We ran RPBE//r2SCAN+rVV10 on the etch step *Al + *OH + HCl(g) → *Al-Cl + H2O(g) (HCl turning OH into H2O) on AlN(0001), with OH on three in four of the top Al atoms and H2O on the rest (1.00 nm² cell) (remark: not checked against measurements; includes a rearrangement after desorption; other bonds change too; the polar slab has an unscreened field; the surface is metastable, as it has a lower form) and found that its desorption energy of the gas-phase product is -0.65 eV.

We ran RPBE//r2SCAN+rVV10 on the etch step (*O)3Si(CH3) + HF(g) + H2O(g) → (*O)2SiF(CH3) + *OH + H2O(g) (HF breaking the Si-O back bond, with H2O as the proton's relay) on α-cristobalite SiO$_2$(101) at 4.9 Si-CH$_3$ groups/nm² (in-plane cell area of 1.63 nm²) (remark: not checked against measurements; a better way to the gas may need less) and found that its desorption energy of the gas-phase product is -0.15 eV.

We ran rev-vdW-DF2//r2SCAN+rVV10 on the reaction O-H* + Ta(NtBu)(NEt2)3 → O-Ta(NtBu)(NEt2)2* + HNEt2 (first ligand exchange) on α-phase Al$_2$O$_3$(0001) surface after hydroxylation, with an areal density of bridging OH of 15.3 nm⁻² (surface supercell of 1.37 nm²) (remark: not checked against measurements; includes a rearrangement after desorption) and found that its product desorption energy is -0.55 eV.

When the etch step *OH + *OH → *O + H2O(g) (H2O forming from OH and a neighbouring OH; once the site has reacted with 2 HCl) on adsorbate-free bixbyite Y$_2$O$_3$(111) (in-plane cell area of 1.94 nm²) is calculated with rev-vdW-DF2//r2SCAN+rVV10 (remark: not checked against measurements; a better way to the gas may need less), the desorption energy of the gas-phase product is 1.27 eV.

When the etch step *NiBr + *Br → NiBr2(g) (the Ni is an adatom, and takes Br from the terrace) on Ni(111) with 4.8 Br/nm² on the terrace (cell area 0.83 nm²) is calculated with r2SCAN+rVV10 (remark: not checked against measurements; the open-shell product is less sure), the E$_{des}$ of the gaseous product is 3.19 eV.

When the etch step (*Si)(*SiH)2Si• + SF4(g) → (*Si)(*SiH)2SiF + SF3(g) (the dangling bond taking F from SF4) on (110)-oriented silicon in which every top surface atom carries one H atom (in-plane cell area of 1.25 nm²) is calculated with HSE06-D3(BJ)//r2SCAN+rVV10 (remark: not checked against measurements; a structure isn't fully relaxed; its electronic state is in doubt), the desorption energy of the gas-phase product is 0.20 eV.

When the reaction N-Ta(NH2)2(NMe2)2* + NH3 → N-Ta(NH2)3(NMe2)* + HNMe2 (co-reactant's ligand exchange; following N-H* + Ta(NMe2)5 → N-Ta(NMe2)4* + HNMe2 and then N-Ta(NMe2)4* + NH3 → N-Ta(NH2)(NMe2)3* + HNMe2 and then N-Ta(NH2)(NMe2)3* + NH3 → N-Ta(NH2)2(NMe2)2* + HNMe2; the grafted Ta is bonded to one NH of the surface) on β-Si3N4(0001) with 6.0 NH2 and 6.0 NH per nm² (1.50 nm² cell) is calculated with r2SCAN+rVV10 (remark: not checked against measurements; includes a rearrangement after desorption), the gaseous product desorption energy is -0.06 eV.

We ran RPBE//r2SCAN+rVV10 on the reaction PH3(g) + Cl* → PH2* + HCl(g) (exchange with a surface group; the molecule's H atom bonds to the surface group's Cl atom, and the rest of the molecule stays on the surface) at a surface Ga atom on otherwise clean GaAs(001) with the c(4×4)α reconstruction (adjacent As capped with H, central dimer of the block, 1.28 nm² supercell) (remark: not checked against measurements; includes a rearrangement after desorption) and found that its product desorption energy is -0.55 eV.

We ran RPBE//r2SCAN+rVV10 on the reaction P(SiH3)3(g) + Cl* → P(SiH3)2* + SiH3Cl(g) (exchange with a surface group; the two bonds swap partners) at a surface Ge atom on Ge(001)-(2×1):Cl (surface supercell of 2.56 nm²) (remark: not checked against measurements; includes a rearrangement after desorption) and found that its product desorption energy is -1.32 eV.